{"formula": "the reaction cyclo[C(CH3)(NCH3)N(CH3)Si]* → SiC(CH3)(NCH3)2* on Ni/Si-terminated NiSi(010) (axes b < a < c)", "xc": "optB88-vdW//rev-vdW-DF2", "remark": "not checked against measurements; a bond is so stretched that an adsorbate may be little more than its pieces; the surface itself rearranges; a pose that displaces a surface atom is lower", "reaction energy (each species adsorbed separately) [eV]": -0.05}
{"formula": "amorphous In-Ga-Zn-O (In:Ga:Zn = 1:4:1)", "case": "O atom (bonded to 1 In, 1 Ga and 1 Zn at 1.88 to 2.04 Å), no defects, quench #8", "xc": "r2SCAN with semicore states", "remark": "such values missed their lab check; a learned potential made the glass", "quadrupole coupling C_Q of ¹⁷O [MHz]": 5.25}
{"formula": "N in-diffusion at Co/Si-terminated CoSi(100)", "case": "5.1 nitrogen adatoms per square nanometer (4 per cell), all left on the surface but the most weakly bound, which moves from its best surface site to its best buried site no deeper than 2.15 Å", "xc": "RPBE on rescaled rev-vdW-DF2 geometries", "remark": "not checked against measurements; metastable, as a structure with two adatoms bonded lies lower; the saddle leads to a state with a displaced host atom", "overall barrier (without zero-point energy) [eV]": 0.70}
{"formula": "NH2/NH-terminated β-Si3N4(0001) (6.0 NH2 nm⁻², 6.0 NH nm⁻²)", "case": "band of the free N-H stretch of hydrogen-bonded NH2 bonded to Hf and Si (the higher in wavenumber of 2 such; one mode per cell) at the reacting site before the step N-H* + N-Hf(NH2)3* → (N)2Hf(NH2)2* + NH3 (earlier: HfCl4 binds at N-H and loses Cl as HCl, then NH3 replaces the grafted group's Cl with NH2, releasing HCl (three times)), computational cell 1.5 nm² in area", "xc": "rev-vdW-DF2", "mean length of the stretching bonds [Å]": 1.021}
{"formula": "amorphous In-Ga oxide (In:Ga = 2:1)", "case": "O atom (bonded to 3 In and 1 Ga at 1.85 to 2.32 Å), defect-free, quenched sample 5", "xc": "r2SCAN with semicore states", "remark": "such values missed their lab check; a learned potential made the glass", "quadrupole coupling C_Q of ¹⁷O [MHz]": -3.12}
{"formula": "gas-phase dissociation Cu(Me-amd)2 → Cu(Me-amd) + Me-amd", "case": "Me-amd: N,N'-dimethylacetamidinato", "xc": "ωB97M-V//ωB97X-D3(BJ)", "remark": "not checked against measurements", "bond dissociation energy at 0 K [eV]": 2.79}
{"formula": "zinc-blende SiGe", "sg": "#216", "case": "Mn_i center, an ordered alloy, charge 0, spin 3/2, about C3v symmetry, nucleus: Ge with 4 Si at 2.38 to 2.40 Å, 4.9 Å from the atom with the most spin", "xc": "r2SCAN on HSE06 geometries", "remark": "the ground state is unsure; the isotropic part lacks core polarization", "isotropic ⁷³Ge hyperfine coupling a [MHz]": -4.33, "axial ⁷³Ge hyperfine coupling b (A∥ = a + 2b) [MHz]": -0.53}
{"formula": "wurtzite-type AlN(0001) capacitor with Ti-terminated TiN(111) electrodes at zero bias", "case": "8 cation planes thick, rock-salt TiN strained to fit the film, abrupt single-domain model, with 1/3 N added for each outermost cation at its top interface", "xc": "RPBE on r2SCAN+rVV10 geometries", "remark": "not checked against measurements; such voltages were far off in lab checks, mostly with the wrong sign", "built-in voltage (top electron barrier minus bottom, at zero displacement field) [V]": 0.62}
{"formula": "F-terminated m-HfO2(-111) (18.3 F nm⁻²)", "case": "C atom (bonded to 3 H and C; one of 3 alike) of intact adsorbed dicobalt hexacarbonyl tert-butylacetylene, adsorbate coverage of 0.76 per nm²", "xc": "HSE06 ΔSCF on r2SCAN+rVV10 geometries", "remark": "its lab check passed, but had no case like this; the surface is metastable, as it has a lower form; a bond of the surface opens; less sure, as electrons probably drifted into a level that the hole pulls down", "core-level C 1s binding energy (from the vacuum level of the adsorbate-free surface, calibrated to one measured line) [eV]": 290.63}
{"formula": "N at the Σ5 (310)[001] symmetric tilt grain boundary in bcc W", "case": "interstitial, 6.3 solute atoms per nm²", "xc": "PBEsol+SOC + Landauer transport", "remark": "the same calculation in r2SCAN missed its lab check on pure metals' clean boundaries; the solute changed the boundary's structure; may not be converged", "specific resistance added to the clean boundary's [fΩ m²]": 0.59, "specific resistance [fΩ m²]": 1.83, "mean electron reflection probability [%]": 59.6, "Landauer conductance per area [×10¹⁵ S/m²]": 0.3261}
{"formula": "V_O+2H complex in a-GaZnO (Ga:Zn = 1:5)", "xc": "HSE06 (relaxed in HSE06)", "remark": "a learned potential made the glass; not checked against measurements; the RPA puts such levels lower in energy", "standard deviation over sites of the transition level (+2/0) [eV]": 0.32, "standard deviation over sites of the transition level (+2/0, after any downhill hop at each charge) [eV]": 0.32}
{"formula": "reaction Ni(dmap)2* → Ni(dmap)* + dmap* on Al/Ni-terminated NiAl(110) precovered with 1.2 dmap per nm²", "case": "1.64 nm² cell, dmap: 1-dimethylamino-2-propoxide", "xc": "r2SCAN+rVV10//rev-vdW-DF2", "remark": "the same calculation in rev-vdW-DF2 missed its lab check on clean surfaces' barriers; the layer has a lower arrangement that the search missed; the search may have missed a lower arrangement of the layer; DFT didn't follow the whole path", "activation barrier from the adsorbed reactant [eV]": 0.12}
{"formula": "hydroxylated h-La2O3(0001) with 10.0 OH/nm²", "case": "reaction O-H* + WF6 → O-WF5* + HF (first ligand exchange), slab model with a 1.20 nm² lateral cell", "xc": "RPBE//r2SCAN+rVV10", "remark": "r2SCAN+rVV10 missed its lab check on barriers; a higher saddle may lie on the way; a more strongly bound state lies off this path; other bonds change too", "activation barrier (from the adsorbed state) [eV]": 1.19}
{"formula": "Ta3N5", "sg": "#63", "case": "Cd_Ta center, 8f Wyckoff site, 6 N neighbours, mean distance 2.09 Å", "xc": "r2SCAN with HSE06 band edges", "zero phonon line (hole capture at charge +2) [eV]": 1.26, "relaxation energy (hole capture at charge +2) [eV]": 0.57, "mean phonon energy (hole capture at charge +2) [meV]": 129, "classical barrier to nonradiative capture (hole capture at charge +2) [eV]": 0.21, "emission width at 300 K (hole capture at charge +2) [eV]": 0.64}
{"formula": "CuAu-I ordered InGaAs2", "sg": "P-4m2", "case": "Br migration by the interstitial mechanism, an ordered alloy, path: the lowest for long-range travel within one plane, charge -1", "xc": "DFT-HSE06", "remark": "not checked against measurements", "lowest principal value of the saddle's elastic dipole less the ground state's orientation average (positive if it expands the crystal) [eV]": -3.1, "middle principal value of the saddle's elastic dipole less the ground state's orientation average (positive if it expands the crystal) [eV]": 0.6, "highest principal value of the saddle's elastic dipole less the ground state's orientation average (positive if it expands the crystal) [eV]": 12.0}
{"formula": "anation of [Ce(H2O)8]³⁺ by C2H3O3⁻ in aqueous medium to yield [Ce(C2H3O3)(H2O)7]²⁺ and H2O", "case": "ligand, in any protonation state: glycolate", "xc": "ωB97M-V/SMD//B3LYP-D4 with no outer waters", "remark": "this method missed its lab check; the method's mean absolute error on like measurements is 9.3 log units", "log10 of the binding constant at 25 °C": 5.2, "standard Gibbs energy of reaction at 25 °C [kJ/mol]": -29.9}
{"formula": "amorphous Ga-Zn mixed oxide with a molar Ga-to-Zn ratio of 5:1", "case": "O atom (bonded to 3 Ga; to 4 Ga without the defect; 3.52 Å from the defect) at an O vacancy holding two H (charge +2; as one H on metal and a hydroxyl; the missing O was bonded to 3 Ga; nearest metals Ga at 1.6 Å, Ga at 2.6 Å, Ga at 3.0 Å, Ga at 3.3 Å and Ga at 3.3 Å)", "xc": "HSE06 on r2SCAN geometries", "remark": "such values missed their lab check; a learned potential made the glass", "quadrupole coupling C_Q of ¹⁷O [MHz]": 4.54}
{"formula": "Zr(NMe2)4 adsorbed on bare GaN(10-10)", "case": "molecular adsorption, coverage 0.55 nm⁻²", "xc": "r2SCAN+rVV10", "remark": "partly dissociated, with a bond stretched by over 18%", "deformation energy of the surface [eV]": 1.77, "deformation energy of the adsorbate [eV]": 4.75, "interaction energy of the deformed adsorbate and surface [eV]": -11.46, "nonlocal dispersion term of the adsorption energy [eV]": -1.18}
{"formula": "α-AlF3(01-12) with a single AlF3 ad-unit", "case": "reaction Al* + 3 F* + 2 H2O(g) → AlF(OH)2(g) + 2 HF(g) at the added Al atom (originally bonded to 5 F), periodic surface cell, 1.92 nm² in area", "xc": "r2SCAN+rVV10", "remark": "this method missed its lab check on which materials etch", "overall reaction energy per atom removed [eV]": 4.45}
{"formula": "low-cristobalite SiO2(101) (single-silanol coverage: 4.9 nm⁻²)", "case": "band of the antisymmetric Mo-Cl stretch of Cl bonded to Mo (the higher in wavenumber of 2 such; one mode per cell) at the reacting site before the step O-MoCl4* + AlEt3 → O-MoEtCl3* + AlEt2Cl (earlier: MoCl5 binds at O-H and loses Cl as HCl), computational cell 1.6 nm² in area", "xc": "rev-vdW-DF2", "remark": "such values missed their lab check in r2SCAN+rVV10", "harmonic wavenumber [cm-1]": 423}
{"formula": "monoclinic ZrO2", "sg": "#14", "case": "vanadium-for-Zr substitution, charge +2, spin 1/2, about C1 symmetry, nucleus: Zr with 7 O at 2.03 to 2.23 Å, 2.22 Å from the atom with the most spin", "xc": "DD-PBE0 on HSE06 geometries", "remark": "a lower, rearranged state exists", "net spin on the atom (in its Voronoi cell) [electrons]": -0.011}
{"formula": "Ta5N6", "sg": "#193", "case": "Y_Ta center, most favorable crystallographically distinct site", "xc": "RPBE on r2SCAN geometries", "remark": "not checked against measurements", "solution energy (against bulk Y and bulk Ta) [eV]": -1.26}
{"formula": "Al8SbAs7", "sg": "#216", "case": "I_As center, ordered alloy, 4-fold Al-coordinated 4b site, mean host bond length 2.48 Å, pure-element chemical potentials", "xc": "r2SCAN with HSE06 band edges", "remark": "not converged with the cell's size; not checked against measurements", "formation energy with Fermi level in mid gap [eV]": 1.96, "most stable charge with Fermi level in mid gap [e]": 2}
{"formula": "O vacancy with one H inside, in amorphous InTaO (cation ratio In:Ta = 5:1)", "case": "H attached to In (1.75 Å) and a second In (2.44 Å), 2.75 Å from the closest O, charge state q = +1", "xc": "DFT-r2SCAN", "remark": "a learned potential made the glass; this method's wavenumbers just missed their lab check", "highest harmonic wavenumber of H [cm-1]": 1639, "Bader charge of H [e]": -0.39}
{"formula": "CH2NH2* → CH2* + NH2* step on Al-terminated D0₂₃ ZrAl3(110)", "xc": "r2SCAN+rVV10//rev-vdW-DF2", "remark": "not checked against measurements", "reaction energy (each species adsorbed separately) [eV]": -1.31}
{"formula": "Pca2_1 Hf0.5Zr0.5O2(111) ferroelectric capacitor with Ir(111) electrodes under short-circuit boundary conditions", "case": "6 cation planes thick, ordered alloy, fcc Ir strained to fit the film, abrupt single-domain model, polarization counted from cubic fluorite, with 1 O removed for each outermost cation at its top interface, polarized toward the top interface", "xc": "RPBE on r2SCAN+rVV10 geometries", "remark": "not checked against measurements", "shift of the top interface's electron barrier from the stoichiometric interface's [eV]": -0.83}
{"formula": "amorphous In-Ga-Zn-O (In:Ga:Zn = 3:2:1)", "case": "O atom (bonded to 1 In and 2 Ga; 2.81 Å from the defect) at an O vacancy (charge 0; the missing O was bonded to 1 In and 2 Ga; nearest metals Ga at 1.5 Å, Ga at 1.7 Å, In at 2.7 Å, Ga at 3.3 Å and Zn at 3.6 Å)", "xc": "DFT-r2SCAN", "remark": "such values missed their lab check; a learned potential made the glass", "quadrupole coupling C_Q of ¹⁷O [MHz]": 5.11, "field-gradient asymmetry η": 0.15}
{"formula": "solid Pd(C7H5O2)2 (C7H5O2 has SMILES O=c1cccccc1[O-])", "case": "molecular solid crystallizing in P21/c, primitive cell containing 4 formula units", "xc": "rev-vdW-DF2", "remark": "this method missed its lab check on differences between like compounds", "change in zero-point energy on sublimation [kJ/mol]": -3.4}
{"formula": "Ti[N(CH3)2]4 adsorbed on the clean (110) surface of Ta", "case": "molecular adsorption, coverage 0.81 nm⁻²", "xc": "r2SCAN+rVV10", "remark": "this method missed its lab check", "adsorption energy (negative if bound) [eV]": -3.43}
{"formula": "aqueous cleavage of the Si-O bond of SiF3-OAl(OH)3⁻ (a cluster model of a silicate of Al) by HF with H3O⁺", "case": "3 additional explicit water molecules, 1 M preassociated etchant, associative pathway", "xc": "ωB97M-V/SMD//B3LYP-D4", "remark": "this method missed its lab check; in ωB97M-V/SMD it lies below a neighboring minimum, so is no barrier from that side; includes the metal's uptake of water; the metal may hold too few waters; forms with a further bridge, which can be much lower, were left out", "Gibbs energy of the fourth transition state relative to the separated reactants (H transfer, 25 °C) [kJ/mol]": -54.2}
{"formula": "monoclinic Ga2O3", "case": "Be_Ga-Sn_Ga, charge +1, spin 1/2, on the Ga site with 4 O at a mean 1.84 Å and the Ga site with 6 O at a mean 2.00 Å, about Cs symmetry, nucleus: Be with 3 O at 1.59 to 1.67 Å, part of the defect, 1.95 Å from the atom with the most spin", "xc": "DFT-HSE06", "net p spin on the atom (in its PAW sphere) [electrons]": -0.004}
{"formula": "TaAs", "sg": "#109", "case": "free-standing 2.93 nm thick (001) film, 20-atomic-layer slab, asymmetrically terminated, topmost layer Ta, 300 K, J ∥ lower-σ in-plane <100> axis", "xc": "RPBE on rescaled r2SCAN geometries", "remark": "not checked against measurements", "ballistic conductance per width (Fermi level shifted by -0.2 eV) [G₀/nm]": 11.3, "ballistic conductance per width (Fermi level shifted by -0.1 eV) [G₀/nm]": 9.65, "ballistic conductance per width (Fermi level shifted by +0.1 eV) [G₀/nm]": 4.81, "ballistic conductance per width (Fermi level shifted by +0.2 eV) [G₀/nm]": 4.53}